Task: estimate the r²SCAN ΔSCF on r²SCAN+rVV10 geometries result for a C atom (in C6H17N2OZr; bonded to 3 H and C; one of 2 alike) of the adsorbed product of the step O-Zr(NEtMe)3* + H2O → O-Zr(NEtMe)2(OH)* + HNEtMe (earlier: Zr(NEtMe)4 binds at O-H and loses NEtMe as HNEtMe) on hydroxylated α-cristobalite SiO2(101) (single silanols, 4.9 OH/nm²) (coverage 0.61 per nm²) (remark: its lab check passed, but had no case like this; the product may have lower forms).
Answer: BE(C 1s) relative to E_vac of the surface prior to adsorption (single-line experimental calibration) 289.72 eV

Task: estimate the HSE06 result for a P-on-O substitution in ceria (CeO2) (with the pure elements as reservoirs) (remark: an unsure finite-size correction; not checked against measurements).
Answer: energy of defect formation with the Fermi level at the gap centre -1.70 eV, defect charge state q (EF at midgap) 7 e and charge-state +7 formation energy (EF at the VB maximum) -14.40 eV

Q: What does HSE06 give for Pd at an interstitial site in Si (in the lowest form on its migration path) (remark: the same calculation in r2SCAN missed its lab check)?
A: The relaxation volume of the defect with charge 0 is 8.0 Å3.

Task: estimate the PBEsol result for hcp Mg (r2SCAN structure).
Answer: (ρ₀λ)_a, constant mean free path 9.74 ×10⁻¹⁶ Ω m², c-axis ρ₀λ figure of merit in the constant-mean-free-path approximation 8.87 ×10⁻¹⁶ Ω m² and resistivity scaling figure of merit ρλ (constant-λ approximation, from orientation-averaged σ) 9.43 ×10⁻¹⁶ Ω m²

Q: What does HSE06 ΔSCF on HSE06+D3(BJ) geometries give for an Al atom (bonded to 4 O at 1.74 to 1.82 Å; 2.2 Å into the amorphous Al2O3 from the interface) in a stack of a-Al2O3/ML-WSe2 (remark: atoms' shifts narrowly missed their lab check; one small model of the interface; the frozen core made Al's shifts 12% off in test molecules)?
A: The Al 2p CLS vs. mean BE inside a-Al2O3 is -0.12 eV.

Task: estimate the PBE0-D3(BJ) result for the gas-phase reaction NbF5(C2H4) → NbF5 + C2H4.
Answer: reactant Nb-C distance to the leaving group 2.906 Å, total bond order to the leaving ligand (Wiberg-Mayer analysis) 0.21, QTAIM charge of the leaving ligand in the reactant 0.10 e and bond snapping energy (electronic, unrelaxed fragments) 60 kJ/mol

Task: estimate the ωB97M-V//ωB97X-D3(BJ) result for the precursor complex in the gas-phase ligand metathesis of MoI4 with Si2H6 giving MoHI3 and SiH3SiH2I (triplet) (remark: not checked against measurements).
Answer: ΔH_298 with respect to the isolated reactants -10.6 kJ/mol

Q: What does HSE06 give for a Cu-on-Zr substitution in monoclinic ZrO2 [P2_1/c, monoclinic] (charge 0, spin 1/2, about C1 symmetry, nucleus: O with 3 Zr at 2.07 to 2.18 Å, 2.67 Å from the atom with the most spin)?
A: The Fermi contact hyperfine coupling a_iso of ¹⁷O is -5.74 MHz, the anisotropic ¹⁷O hyperfine coupling constant b (A∥ = a + 2b) is -5.10 MHz, the e²qQ/h for ¹⁷O is 1.06 MHz, the quadrupolar asymmetry parameter ηQ is 0.72, the ∫(ρ↑ − ρ↓) dV over the atom's Voronoi cell is 0.027 electrons and the local s-channel spin population (PAW-sphere projection) is 0.001 electrons.

Q: What does PBE0-D3(BJ)//ωB97X-D3(BJ) give for the gas-phase dissociative electron attachment e⁻ + MeNH2 → NHMe + H⁻ (parent molecule: methylamine) (remark: not checked against measurements)?
A: The thermochemical threshold at 0 K is 3.46 eV.

Q: What does PBEsol give for Pca21-phase Hf0.5Zr0.5O2 with lanthanum on 6.25% of its cation sites, 1.56% of its O sites vacant to compensate and a further 1.56% vacant without compensation (stress-free, one quasi-random Hf15Zr15La2O62 cell, single domain, axis 1 the long one and 3 along the polarization as counted from fluorite) (remark: not checked against measurements; the gap is narrow, which makes responses unsure)?
A: The second-order elastic constant C44 is 81 GPa, the second-order elastic constant C55 is 76 GPa and the second-order elastic constant C66 is 107 GPa.

Q: What does RPBE give for a Σ33 symmetric tilt boundary with boundary plane (441) and tilt axis [1-10] in CsCl-structured IrAl (remark: not checked against measurements)?
A: The interfacial work of separation is 2.52 J/m2.

Task: estimate the r²SCAN+rVV10 result for one Hf atom on free-standing monolayer 1H-WS2 with O in place of one S of the upper face (where it lands from below) (remark: this method missed its lab check).
Answer: h above the central plane of the sheet -2.63 Å